{"compound": "antimony in silver at −1.5 GPa and 410 °C", "method": "Our DFT code (LDA)", "remark": "positive pressure is hydrostatic tension", "impurity–vacancy exchange barrier [eV]": 0.557, "ΔV_rel(solute) [Å³]": 7.70, "solute diffusion activation energy [eV]": 1.71, "log₁₀ solute diffusivity (cm²/s)": -14.59}
{"compound": "magnesium in copper at +0.4 GPa and 575 °C", "method": "VASP (PBE)", "remark": "positive pressure is hydrostatic tension", "impurity–vacancy exchange barrier [eV]": 0.315, "ΔV_rel(solute) [Å³]": 6.16, "frequency prefactor [THz]": 5.78, "log₁₀ solute diffusivity (cm²/s)": -12.08}
{"compound": "antimony in copper at −1.5 GPa and 320 °C", "method": "GGA-PBEsol", "remark": "positive pressure is hydrostatic tension", "impurity–vacancy exchange barrier [eV]": 0.459, "ΔV_rel(solute) [Å³]": 10.9, "frequency prefactor [THz]": 3.22}